First-principles data

compound	symmetry	case	theory	remark	transverse orbital magnetoresistance Δρ/ρ (averaged over three axes, with field times mean free path at 100 T nm) [%]	transverse orbital magnetoresistance Δρ/ρ (averaged over three axes, with field times mean free path at 1000 T nm) [%]	longitudinal orbital magnetoresistance Δρ/ρ (averaged over three axes, with field times mean free path at 100 T nm) [%]	longitudinal orbital magnetoresistance Δρ/ρ (averaged over three axes, with field times mean free path at 1000 T nm) [%]
Mg2Pd	Fd-3m	geometry optimized at the r²SCAN level	LAK + Boltzmann transport with a constant mean free path	not checked against measurements	11	170	5.4	51